Computed values

Cr2Pd9Sn (P4/mmm)
functional: r²SCAN
Cr 3d projected DOS at the Fermi level (states/eV per Cr atom): 1.31
Pd 4d projected DOS at the Fermi level (states/eV per Pd atom): 0.82
Sn 5s projected DOS at the Fermi level (states/eV per Sn atom): 0.073
Sn 5p projected DOS at the Fermi level (states/eV per Sn atom): 0.22

PrScGe (I4/mmm)
functional: r²SCAN
Pr 5d projected DOS at the Fermi level (states/eV per Pr atom): 0.47
Sc 3d projected DOS at the Fermi level (states/eV per Sc atom): 0.77
Ge 4s projected DOS at the Fermi level (states/eV per Ge atom): 0.004
Ge 4p projected DOS at the Fermi level (states/eV per Ge atom): 0.094

Ba3AgTe2O9 (P-3m1)
functional: r²SCAN
Ag 4d projected DOS at the Fermi level (states/eV per Ag atom): 0.063
Ba 5d projected DOS at the Fermi level (states/eV per Ba atom): 0.002
Te 5s projected DOS at the Fermi level (states/eV per Te atom): 0.095
Te 5p projected DOS at the Fermi level (states/eV per Te atom): 0.055
O 2p projected DOS at the Fermi level (states/eV per O atom): 0.047

Zr5Sn3Ge (P63/mcm)
functional: r²SCAN
Zr 4d projected DOS at the Fermi level (states/eV per Zr atom): 0.74
Sn 5s projected DOS at the Fermi level (states/eV per Sn atom): 0.010
Sn 5p projected DOS at the Fermi level (states/eV per Sn atom): 0.11
Ge 4s projected DOS at the Fermi level (states/eV per Ge atom): 0.008
Ge 4p projected DOS at the Fermi level (states/eV per Ge atom): 0.23

YHfCu (I4/mmm)
functional: r²SCAN
Y 4d projected DOS at the Fermi level (states/eV per Y atom): 0.41
Hf 5d projected DOS at the Fermi level (states/eV per Hf atom): 0.39
Cu 3d projected DOS at the Fermi level (states/eV per Cu atom): 0.059

CuNiMnTe3 (P21/m)
functional: r²SCAN+rVV10
Cu 3d projected DOS at the Fermi level (states/eV per Cu atom): 0.20
Ni 3d projected DOS at the Fermi level (states/eV per Ni atom): 0.55
Mn 3d projected DOS at the Fermi level (states/eV per Mn atom): 0.25
Te 5s projected DOS at the Fermi level (states/eV per Te atom): 0.008
Te 5p projected DOS at the Fermi level (states/eV per Te atom): 0.47

Sc2Ni3Ga9 (C2/c)
functional: r²SCAN
Sc 3d projected DOS at the Fermi level (states/eV per Sc atom): 1.15
Ni 3d projected DOS at the Fermi level (states/eV per Ni atom): 0.66
Ga 4s projected DOS at the Fermi level (states/eV per Ga atom): 0.089
Ga 4p projected DOS at the Fermi level (states/eV per Ga atom): 0.20

CaNiSn2 (P21/m)
functional: r²SCAN
Ca 3d projected DOS at the Fermi level (states/eV per Ca atom): 0.29
Ni 3d projected DOS at the Fermi level (states/eV per Ni atom): 0.46
Sn 5s projected DOS at the Fermi level (states/eV per Sn atom): 0.037
Sn 5p projected DOS at the Fermi level (states/eV per Sn atom): 0.36

Zr2V3Co (R-3m)
functional: r²SCAN
Zr 4d projected DOS at the Fermi level (states/eV per Zr atom): 0.39
V 3d projected DOS at the Fermi level (states/eV per V atom): 0.65
Co 3d projected DOS at the Fermi level (states/eV per Co atom): 0.42

Zr3RhZn2 (P4/mmm)
functional: r²SCAN
Zr 4d projected DOS at the Fermi level (states/eV per Zr atom): 0.62
Rh 4d projected DOS at the Fermi level (states/eV per Rh atom): 0.42
Zn 3d projected DOS at the Fermi level (states/eV per Zn atom): 0.008

TiO (P1)
functional: r²SCAN+U
Ti 3d projected DOS at the Fermi level (states/eV per Ti atom): 0.068
O 2p projected DOS at the Fermi level (states/eV per O atom): 0.007

ZrTiSn (P4/nmm)
functional: r²SCAN
Zr 4d projected DOS at the Fermi level (states/eV per Zr atom): 0.75
Ti 3d projected DOS at the Fermi level (states/eV per Ti atom): 0.70
Sn 5s projected DOS at the Fermi level (states/eV per Sn atom): 0.003
Sn 5p projected DOS at the Fermi level (states/eV per Sn atom): 0.080